Computed values

Task: estimate the vdW-DF-C09 result for Hf<sub>2</sub>TiPt<sub>9</sub> in #164.
Answer: density of states within about 0.4 eV of the Fermi energy 0.459 states/eV per atom

Task: estimate the HSE06 result for MgCr<sub>2</sub>O<sub>5</sub> in #63.
Answer: density of states within about 0.4 eV of the Fermi energy 0.121 states/eV per atom, spin polarisation in the vicinity of the Fermi level 100 % and largest atomic spin magnetic moment 1.792 μB

Task: estimate the HSEsol result for PtAu in #123 (SL with (m, n) = (1, 1)).
Answer: density of states within about 0.4 eV of the Fermi energy 0.547 states/eV per atom

Task: estimate the optB88-vdW result for FeIn in #65.
Answer: density of states within about 0.4 eV of the Fermi energy 0.796 states/eV per atom, spin polarisation in the vicinity of the Fermi level -44.14 % and largest atomic spin magnetic moment 2.094 μB

Task: estimate the r²SCAN result for Zr<sub>8</sub>Co<sub>2</sub>NiPd in #89.
Answer: density of states within about 0.4 eV of the Fermi energy 1.156 states/eV per atom

Task: estimate the r²SCAN result for HfWSi in #62.
Answer: density of states within about 0.4 eV of the Fermi energy 0.373 states/eV per atom

Task: estimate the vdW-DF result for fluorite-type PtSn<sub>2</sub> (remark: doubtful).
Answer: density of states within about 0.4 eV of the Fermi energy 0.440 states/eV per atom

Q: What does LDA give for Zn<sub>2</sub>Co<sub>2</sub>N in #123?
A: The density of states within about 0.4 eV of the Fermi energy is 0.732 states/eV per atom, the spin polarisation in the vicinity of the Fermi level is -11.53 % and the largest atomic spin magnetic moment is 0.494 μB.

Task: estimate the PBEsol result for Y<sub>5</sub>In in #123.
Answer: density of states within about 0.4 eV of the Fermi energy 1.283 states/eV per atom and highest Γ-point phonon frequency of the simulation cell 162.3 cm^-1

Q: What does PBEsol give for ScAgGa in Amm2?
A: The density of states within about 0.4 eV of the Fermi energy is 0.649 states/eV per atom.

Q: What does HSEsol give for Ta<sub>2</sub>Nb<sub>4</sub>Mo<sub>5</sub>W in #8?
A: The density of states within about 0.4 eV of the Fermi energy is 0.596 states/eV per atom and the alloy formation enthalpy from the P2/m parent compounds TaNb<sub>2</sub>Mo<sub>3</sub> and TaNb<sub>2</sub>W<sub>3</sub> is -0.090 meV/atom.

Task: estimate the r²SCAN+rVV10 result for CrIr<sub>3</sub> in #10 (remark: not the ground state).
Answer: density of states within about 0.4 eV of the Fermi energy 0.830 states/eV per atom and largest atomic spin magnetic moment 2.440 μB

Q: What does OFR2 give for Si5C3Ge2 in Imm2 (remark: doubtful: it relaxed to a cell whose proportions differ from the given one's by over 8%)?
A: The density of states within about 0.4 eV of the Fermi energy is 0.105 states/eV per atom.

Task: estimate the WC result for cubic ferrosoferric oxide.
Answer: density of states within about 0.4 eV of the Fermi energy 1.172 states/eV per atom, spin polarisation in the vicinity of the Fermi level -22.15 % and largest atomic spin magnetic moment 3.562 μB
When Fe3O4 (Fd-3m) is measured, the ordered moment is 3.6 μB (single crystal, for Fe, 298 K, B (octahedral) site, possibly 1.2% Ti, room temperature uncertain).

Q: What does v2-sregTM give for In7N3Sb4 in R3?
A: The density of states within about 0.4 eV of the Fermi energy is 0.218 states/eV per atom.

Q: What does HSE06 give for Sr<sub>2</sub>Ru<sub>4</sub>GaGeAs<sub>2</sub> in #38?
A: The density of states within about 0.4 eV of the Fermi energy is 0.309 states/eV per atom, the highest Γ-point phonon frequency of the simulation cell is 288.7 cm^-1 and the alloy formation enthalpy from the I4mm parent compounds SrRu<sub>2</sub>GeAs and SrRu<sub>2</sub>GaAs is 2.386 meV/atom.

Q: What does LDA (VWN) give for Nb<sub>2</sub>TiSnS<sub>8</sub> in #2 (+3% axial strain in the [001] direction)?
A: The density of states within about 0.4 eV of the Fermi energy is 0.422 states/eV per atom.

Q: What does r²SCAN give for V<sub>2</sub>Pt<sub>2</sub>S<sub>6</sub>TeSe in #8?
A: The density of states within about 0.4 eV of the Fermi energy is 0.212 states/eV per atom, the spin polarisation in the vicinity of the Fermi level is 54.03 % and the largest atomic spin magnetic moment is 1.218 μB.

Q: What does HSE06 give for Ba<sub>2</sub>Mn<sub>4</sub>Pb<sub>3</sub>Ge in #38 (remark: not the ground state)?
A: The density of states within about 0.4 eV of the Fermi energy is 0.279 states/eV per atom, the spin polarisation in the vicinity of the Fermi level is -0.98 % and the largest atomic spin magnetic moment is 4.473 μB.

Task: estimate the HSEsol result for V<sub>4</sub>CuRe<sub>3</sub>As<sub>4</sub> in #107.
Answer: density of states within about 0.4 eV of the Fermi energy 0.335 states/eV per atom

Task: estimate the PBEsol result for ZrTiTa2Si2 in P4mm.
Answer: density of states within about 0.4 eV of the Fermi energy 0.491 states/eV per atom, highest Γ-point phonon frequency of the simulation cell 392.1 cm^-1 and alloy formation enthalpy from the P4/nmm parent compounds ZrTaSi and TiTaSi 14.14 meV/atom

Task: estimate the PBEsol result for Co<sub>6</sub>Zn<sub>3</sub>Si<sub>2</sub>Ge in #65 (+2% equibiaxial strain in (001)).
Answer: density of states within about 0.4 eV of the Fermi energy 0.573 states/eV per atom, E(ε) − E(0) 2.133 meV/atom and average in-plane stress (σ<sub>xx</sub> + σ<sub>yy</sub>)/2 (tensile > 0) 2.160 GPa

Task: estimate the PBEsol result for MnFeNi4 in Pmmm (remark: doubtful: it relaxed to a cell whose proportions differ from the given one's by over 8%).
Answer: density of states within about 0.4 eV of the Fermi energy 1.334 states/eV per atom, spin polarisation in the vicinity of the Fermi level 10.33 %, highest Γ-point phonon frequency of the simulation cell 308.6 cm^-1 and largest atomic spin magnetic moment 2.641 μB

Task: estimate the vdW-DF-cx result for Nb<sub>2</sub>PtAl<sub>3</sub> in #194.
Answer: density of states within about 0.4 eV of the Fermi energy 0.431 states/eV per atom

Task: estimate the LDA result for Hf<sub>4</sub>PbGeAs<sub>6</sub> in #121.
Answer: density of states within about 0.4 eV of the Fermi energy 0.383 states/eV per atom and alloy formation enthalpy from the P-4m2 parent compounds Hf<sub>2</sub>GeAs<sub>3</sub> and Hf<sub>2</sub>PbAs<sub>3</sub> 20.40 meV/atom

Q: What does revTPSS give for NbW4MoC6 in P-6m2?
A: The density of states within about 0.4 eV of the Fermi energy is 0.277 states/eV per atom.

Task: estimate the PBEsol result for Ta<sub>4</sub>ZrTi<sub>3</sub>Si<sub>4</sub> in #12 (remark: doubtful: it relaxed to a cell whose proportions differ from the given one's by over 8%).
Answer: density of states within about 0.4 eV of the Fermi energy 0.609 states/eV per atom, isotropic shear modulus μ (Hill approximation) 79.46 GPa, aggregate Young's modulus Y (VRH) 207.7 GPa, highest Γ-point phonon frequency of the simulation cell 428.8 cm^-1, alloy formation enthalpy from the I4/mmm parent compounds TaTiSi and TaZrSi 8.020 meV/atom and ν (Hill average) 0.307

Q: What does TASK give for L12 FePt<sub>3</sub> (remark: not the ground state)?
A: The density of states within about 0.4 eV of the Fermi energy is 0.701 states/eV per atom, the spin polarisation in the vicinity of the Fermi level is -26.40 % and the largest atomic spin magnetic moment is 3.695 μB.
In experiments on it, the ordered moment is 3.3 μB (Cu3Au type, for Fe, atomically ordered, neutron diffraction).

Q: What does r²SCAN give for Sr<sub>6</sub>Ag<sub>3</sub>AlSn<sub>2</sub> in #5 (+1% axial strain in the [001] direction)?
A: The density of states within about 0.4 eV of the Fermi energy is 0.649 states/eV per atom, the E(ε) − E(0) is 0.514 meV/atom and the uniaxial stress (tension positive) is 0.418 GPa.

Task: estimate the r²SCAN result for Ba<sub>8</sub>Zn<sub>3</sub>Cd in #12.
Answer: density of states within about 0.4 eV of the Fermi energy 0.942 states/eV per atom, highest Γ-point phonon frequency of the simulation cell 98.32 cm^-1 and alloy formation enthalpy from the I4/mmm parent compounds Ba<sub>2</sub>Zn and Ba<sub>2</sub>Cd 3.005 meV/atom

Q: What does HSE06 give for RhAl<sub>5</sub> in #140?
A: The density of states within about 0.4 eV of the Fermi energy is 0.238 states/eV per atom.

Task: estimate the r²SCAN result for trinickel carbide in #167.
Answer: density of states within about 0.4 eV of the Fermi energy 0.581 states/eV per atom